First-principles data

orthorhombic NbW4Mo intermetallic (space group Amm2, No. 38)
functional: r²SCAN
cell parameter a: 4.521 Å
cell parameter along the b axis: 3.180 Å
c: 13.47 Å
density: 15.84 g/cm^3
average nearest-neighbour interatomic distance: 2.733 Å
average distance d_avg from Nb to the 8 nearest atoms: 2.771 Å